| crystal | theory | remark | rate constant k_hop(25 °C) per path, easiest direction [s⁻¹] | rate constant k_hop(100 °C) per path, easiest direction [s⁻¹] | rate constant k_hop(250 °C) per path, easiest direction [s⁻¹] | rate constant k_hop(400 °C) per path, easiest direction [s⁻¹] |
|---|---|---|---|---|---|---|
| single adatom of Mo on Ru(0001) with one quarter of its top-layer sites taken by Ni | transition-state theory on r2SCAN+rVV10 | not checked against measurements; the added element's arrangement is assumed | 0.13 | 65 | 74000 | 3.7e+06 |